Computed values

crystal  symmetry  theory  remark  formation energy per atom [eV per atom]
yttrium platinum nickel boride YPt2NiB  No. 123  r2SCAN+rVV10  -  -0.67
YCuAl5  P4/mmm  HSE06  -  -0.31
nickel iron antimonide Ni6FeSb  No. 65  HSE06  doubtful  -0.22
GaInCuLiTe4  No. 82  WC  doubtful: it includes the strain energy of another functional's geometry  -0.37
HfGaAl  P4/nmm  vdW-DF-cx  -  -0.42
ZnCaAsCl  No. 166  r²SCAN  doubtful: it includes the strain energy of another functional's geometry  -1.51
Sc2SnAs  R-3m  SevenNet-0 (machine-learned potential)  -  -1.02
intermetallic Ti2TaSn  No. 63  optB88-vdW  -  -0.26